DFT results

When MgZn2O3 (010) (Imm2, orthorhombic) (top layer ZnO, then MgO, from the bulk band edges) is calculated with r2SCAN, the valence band maximum below the vacuum level is 6.38 eV.